hydrogen interstitial near the interface of nitrided SiO2 on polar 4H-SiC surfaces, 1.0 Å into the amorphous SiO2 from interface 2, the C face, (000-1), of 4H-SiC against nitrided SiO2, bonded to 1 O at charge +1, bonded to 1 O at charge -1 by HSE06 hybrid DFT (remark: one site in one model; shallow levels aren't counted; the H stays a proton, with its electrons on the stack's own atoms) -> stable charge state at the VBM of 4H-SiC 1 e, thermodynamically stable charge state with the Fermi level at the 4H-SiC CBM -1 e